DFT results

Ge5Te4Se in C2/m was studied in r2SCAN+rVV10, where its nearest-neighbour Ge–Se distance equals 2.86 Å and its nearest-neighbour Ge–Te distance equals 2.93 Å.
Within r2SCAN+rVV10, RhSeF in No. 156 is found to have a nearest-neighbour Rh–F distance of 2.28 Å and a nearest-neighbour Rh–Se distance of 2.35 Å.